Simulation summary

At the r2SCAN+rVV10 level, Ba5Sr4Ca4 (I4/m) shows an elastic shear modulus of 7 GPa and a Young's modulus of elasticity of 17 GPa.
According to r2SCAN+U, triclinic Ca8La8Fe8Sn7SbO48 (P1) has an elastic shear modulus of 77 GPa and a Young's modulus of elasticity of 200 GPa.
At the r2SCAN meta-GGA level, PrPdIn (P-62m) shows an elastic shear modulus of 27 GPa and a Young's modulus of elasticity of 72 GPa.
At the r2SCAN+U+rVV10 level, trigonal Ni7SnO16 (P-3m1) shows an elastic shear modulus of 52 GPa and a Young's modulus of elasticity of 129 GPa.